Task: estimate the non-spin-polarized r2SCAN+rVV10//rev-vdW-DF2 result for the bond scission of adsorbed AlF$_2$ that gives AlF* and F* on molybdenum (321) (remark: the same calculation in rev-vdW-DF2 missed its lab check; these minima needn't be the lowest).
Answer: forward activation energy from the local minimum immediately preceding the transition state 0.047 eV and barrier of the reverse reaction from the nearest minimum on the product side of the transition state 0.076 eV

Q: What does non-spin-polarized r2SCAN+rVV10//rev-vdW-DF2 give for RhCl(CO)$_2$* + B* → Rh(CO)$_2$* + BCl* on Rh(211) (remark: the same calculation in rev-vdW-DF2 missed its lab check; these minima needn't be the lowest)?
A: The forward activation energy from the local minimum immediately preceding the transition state is 0.344 eV and the barrier of the reverse reaction from the nearest minimum on the product side of the transition state is 0.063 eV.

Task: estimate the non-spin-polarized r2SCAN+rVV10//rev-vdW-DF2 result for the reaction AlH2(Me-amd)* → AlH(Me-amd)* + H* on Ir(111) (Me-amd: N,N'-dimethylacetamidinate) (remark: the same calculation in rev-vdW-DF2 missed its lab check; these minima needn't be the lowest).
Answer: forward activation energy from the local minimum immediately preceding the transition state 0.134 eV and barrier of the reverse reaction from the nearest minimum on the product side of the transition state 0.000 eV

Task: estimate the non-spin-polarized r2SCAN+rVV10//rev-vdW-DF2 in VASP result for the reaction Ru(dmbd)* + O* → Ru(CH3C(CH)C(CH2)CH3)* + OH* on Ru(10-11) (dmbd: 2,3-dimethylbutadiene) (remark: the same calculation in rev-vdW-DF2 missed its lab check; these minima needn't be the lowest).
Answer: forward activation energy from the local minimum immediately preceding the transition state 1.176 eV and barrier of the reverse reaction from the nearest minimum on the product side of the transition state 0.419 eV

Q: What does non-spin-polarized r2SCAN+rVV10//rev-vdW-DF2 in VASP give for the reaction SiH2CH3* → SiHCH3* + H* on C54-TiSi2(111) (remark: the same calculation in rev-vdW-DF2 missed its lab check; these minima needn't be the lowest)?
A: The forward activation energy from the local minimum immediately preceding the transition state is 0.319 eV and the barrier of the reverse reaction from the nearest minimum on the product side of the transition state is -0.003 eV.

Task: estimate the non-spin-polarized r2SCAN+rVV10//rev-vdW-DF2 in VASP result for the reaction CHCHCHCHCHCH* → 2 CHCHCH* on Cu(111) (remark: the same calculation in rev-vdW-DF2 missed its lab check; these minima needn't be the lowest).
Answer: forward activation energy from the local minimum immediately preceding the transition state 0.749 eV and barrier of the reverse reaction from the nearest minimum on the product side of the transition state 0.100 eV